Computed values

β-Ga2O3 (C2/m), Mn on Ga's site, on the 4i site with 6 O neighbours at a mean 2.00 Å, with the pure elements as reservoirs | r²SCAN with HSE06 band edges (remark: not checked against measurements) | E_form (EF at midgap) -0.42 eV | energetically most favorable charge state, Fermi level halfway between VBM and CBM 1 e
a single Cu adatom at an A step (with a square microfacet) of Ru(0001) | DFT-PBEsol | nearest-neighbour distance to Ru at the foot of the step 2.50 Å | adatom Bader charge at the step's foot 0.03 e | Hirshfeld local magnetic moment magnitude at the bottom of the step 0.00 μB
SiH3(NMe2) adsorbed on hydroxylated wurtzite ZnO(0001), with 5.6 bridging OH per nm², coverage 0.92 per nm², intact | ωB97M-V//r²SCAN+rVV10 (remark: not checked against measurements; the slab has an unscreened polarization field; a bond of the surface opens) | energy of adsorption, negative when adsorption is favorable -1.69 eV
CBr3⁻ + H dissociation channel of electron attachment to an isolated CHBr3 molecule | r²SCAN-D4//ωB97X-D3(BJ) (remark: not checked against measurements) | thermodynamic threshold energy at 0 K 1.46 eV